When the reaction Nb-O + CH3OH → Nb-OCH3 + H-O of one molecule with one Nb-O bond in Nb2O5 glass (for one representative 2.05 Å Nb–O bond, attacked Nb coordinated by 7 O, leaving O by 2 Nb, Nb–O–Nb angle 110°) is calculated with r2SCAN on r2SCAN+rVV10 geometries (remark: the same calculation in r2SCAN+rVV10 missed its lab check on reaction energies; a learned potential made the glass; other bonds change too; the search is unsure in glasses with a metal; the attacked bond doesn't fully break), the energy of reaction from the separated gas molecule and glass, negative when energetically favored is 0.60 eV.
When inward migration of oxygen at the Co/Si-terminated (110) surface of CoSi2 (oxygen at 1.2 atoms per nm², moving from its lowest energy minimum at depths up to 2.15 Å to its lowest at depths of 2.15 to 4.3 Å) is calculated with RPBE on rescaled rev-vdW-DF2 geometries (remark: not checked against measurements; not the effective barrier, as the route passes a lower minimum that would trap the atom), the E_TS − E_IS without zero-point energy is 0.60 eV.
When Ag (silver) [Fm-3m] (pure shear stress on the (110) plane in the [001] direction) is calculated with r²SCAN (remark: not checked against measurements; approximate; only a few wavevectors were tested), the σ_true at first loss of stability (elastic instability) is 5.51 GPa and the engineering shear strain at which the crystal first becomes unstable is 14.2 %.
We ran r2SCAN on HSE06 geometries on a C–Y defect pair (CO–YHf) in monoclinic hafnium oxide [P21/c] (charge +2, spin 1/2, on the O site with 3 Hf at a mean 2.08 Å, about C1 symmetry, nucleus: C with 2 O at 1.37 to 1.41 Å, 2 Hf at 2.30 to 2.52 Å and 1 Y at 2.66 Å, part of the defect and with the most spin) (remark: in a test radical the isotropic part was over 25% off the all-electron value) and found that its ¹³C Fermi contact term a is 130 MHz and its anisotropic ¹³C HFC A_aniso (A∥ = A_iso + 2A_aniso) is 61.6 MHz.
We ran PBEsol on r2SCAN geometries on vacancy-assisted Zn migration in NbAl3 (niobium trialuminide) [I4/mmm] (at an Al lattice site with a paired Al vacancy, rich limits bounded by the pure elements or by spontaneously forming vacancies, no competing compounds included) (remark: the same calculation in r2SCAN missed its lab check; diffusion in real samples may be far faster) and found that its E_a for diffusion, equilibrium c_v, Nb-rich is 2.88 eV and its E_a for diffusion, equilibrium c_v, Al-rich is 3.44 eV.
We ran PBEsol ΔSCF on HSE06 geometries on an added N atom (bonded to 3 Si at 1.78 to 1.97 Å; 0.3 Å into the amorphous SiO2 from the interface at the Si face (0001) of 4H-SiC) at a C dangling bond (backed by three Si, a C adatom over a second-layer C) with N in place of the C (charge -1; spin moment 1 μB; 0.3 Å into the amorphous SiO2 from the interface at the Si face (0001) of 4H-SiC) in a stack of SiO2 on the basal planes of 4H-SiC (remark: atoms' shifts narrowly missed their lab check; one small model of the interface; the mean of any spin-split line; its carriers may lie in a trap of the stack's own; atoms move off their sites) and found that its N 1s CEBE (zero at E_V of 4H-SiC, scale calibrated to one measured line) is 394.70 eV.
When a Si atom (in a molecule with no bond to the surface; bonded to 3 O and C) of intact adsorbed SiPh(OMe)3 on α-cristobalite SiO2 (101) with a trimethylsiloxy grafting density of 2.4 nm⁻² and a surface OH density of 2.4 nm⁻² (areal coverage of 0.61 per square nanometer) is calculated with r2SCAN ΔSCF on r2SCAN+rVV10 geometries (remark: its lab check passed, but had no case like this; one of several forms of this termination), the Si 2p3/2 core ionization energy (relative to the vacuum level of the surface with no adsorbate, calibrated using one experimental peak) is 106.97 eV, the ΔE_B(Si 2p3/2) relative to the substrate line is -0.87 eV, the Si 2p3/2 BE shift from the substrate line (initial-state part only) is -0.64 eV and the final-state component of the Si 2p3/2 CLS (referenced to the substrate line) is -0.23 eV.
When CO* on Al/Ir-terminated IrAl(110) precovered with 4.9 I*/nm² (1.02 nm² surface supercell) is calculated with r2SCAN+rVV10//rev-vdW-DF2 (remark: the same calculation in rev-vdW-DF2 missed its lab check on clean surfaces), the E_ads (negative if bound) is -2.09 eV and the change in adsorption energy relative to the clean surface (positive = weaker binding) is 0.33 eV.
When an O atom (bonded to 3 In; 2.69 Å from the defect) at interstitial H (charge -1; as H on metal; nearest metals Zn at 1.9 Å, In at 1.9 Å, In at 2.1 Å, In at 3.1 Å and In at 3.2 Å) in amorphous multicomponent oxide with In, Ga and Zn cations in a mole ratio of 3:1:1 is calculated with LAK on r2SCAN geometries (remark: such values missed their lab check; a learned potential made the glass; usually not the lowest form at this charge; includes a lasting rearrangement of the glass), the oxygen-17 quadrupolar coupling C_Q is 3.59 MHz.
When a Zn atom (bonded to 5 O; 3.63 Å from the defect) at interstitial H (charge -1; as a hydroxyl; nearest metals Ga at 2.5 Å, Ga at 2.6 Å, Ga at 2.6 Å, In at 2.8 Å and In at 2.8 Å) in amorphous multicomponent oxide with In, Ga and Zn cations in a mole ratio of 3:2:1 is calculated with HSE06 on r2SCAN geometries (remark: such values missed their lab check; a learned potential made the glass; it may ionize in a larger cell; metals trap two of the electrons, and in HSE06 such forms are almost never as stable as charge +1; includes a lasting rearrangement of the glass), the ⁶⁷Zn quadrupole coupling constant (C_Q) is -11.8 MHz.
When the reaction MgCl2(CH3CN)2* + 2 H* (on O) → Mg vacancy holding 2 H + MgCl2(CH3CN)2(g) at a top Mg atom (originally bonded to 5 O) on bare MgO(100) (1.41 nm² cell) is calculated with ωB97M-V//r2SCAN+rVV10 (remark: not checked against measurements; a state may be metastable), the E_des(etch product) is 2.62 eV.
When the reaction N-H* + Mn(iPr-amd)2 → N-Mn(iPr-amd)* + HiPr-amd (first ligand exchange; iPr-amd = N,N'-diisopropylacetamidinato) on β-Si3N4(0001) with 6.0 surface NH2 and 6.0 surface NH species per square nanometre (surface cell area 1.50 nm²) is calculated with rev-vdW-DF2//r2SCAN+rVV10 (remark: not checked against measurements), the adsorption energy before reaction (negative if bound) is -0.70 eV, the energy of the separated products relative to the separated reactants is 0.35 eV, the reaction energy ΔE, separated reactants → separated products, at the most favorable site found is 0.15 eV, the energy of reaction from isolated reactants to adsorbed products, before any product desorbs is -0.41 eV and the E_des of the gaseous product is 0.76 eV.
We ran r2SCAN+rVV10 on r2SCAN geometries on cleavage through a sheet of interstitial O in the (10-10) plane of TaN (tantalum nitride) [P-6m2] (WC prototype, O coverage 2.95 nm⁻², i.e. 1 O per 4 primitive in-plane cells, charge-neutral supercell, cut through an interplanar gap of 1.70 Å, one face N-terminated and the other Ta-terminated) (remark: not checked against measurements; r2SCAN probably overstates the clean faces' magnetism; the clean faces are a reconstruction, which may need heat to form) and found that its change in relaxed work of separation per O atom (bulk-to-surface segregation energy, negative if embrittling) is -2.14 eV, its relative change in relaxed work of separation with respect to the pure crystal is -20.5 % and its ideal work of separation to form two relaxed surfaces is 3.93 J/m².
We ran LDA on polar orthorhombic (Pca21) HfO2 with Lu on 6.25% of the cation sites and compensating vacancies on 1.56% of the O sites (clamped to the polar phase's (111) plane at +2% biaxial strain, in its own lowest orientation, one quasi-random Hf30Lu2O63 cell) (remark: not checked against measurements) and found that its shortest edge length of the pseudo-cubic unit cell is 5.028 Å, its intermediate pseudocubic lattice parameter is 5.057 Å and its length of the longest pseudocubic cell edge is 5.228 Å.
We ran r2SCAN with half a core hole on an O atom (neighbours Zn at 1.88 Å (which has 4 O), Zn at 1.94 Å (4 O), Zn at 2.02 Å (4 O), In at 2.15 Å (6 O)) in amorphous In-Zn oxide (In:Zn = 1:5) (defect-free, quenched sample 4, 1 eV broadening, energy scale calibrated to ZnO's measured peak) (remark: such values missed their lab check; a learned potential made the glass) and found that its O K-edge onset energy (σ = 0.25 Mb) is 532.12 eV, its center of gravity of the O K-edge absorption from 528 to 548 eV is 539.07 eV, its oxygen K-edge absorption peak energy (1st of 2 peaks) is 535.0 eV and its hν at the 2nd of 2 O K-edge absorption maxima is 537.7 eV.
We ran HSE06 on Nb incorporated on the Ga sublattice (NbGa) in GaN (gallium nitride) (charge +1, spin 1/2, about C1 symmetry, nucleus: Ga with 4 N at 1.93 to 1.96 Å, 3.28 Å from the atom with the most spin, the lower in isotropic coupling's size of 2 such) (remark: the isotropic part lacks core polarization) and found that its gallium-69 contact hyperfine constant is 79.0 MHz and its b(⁶⁹Ga) (axial hf term, A∥ = a + 2b) is 3.67 MHz.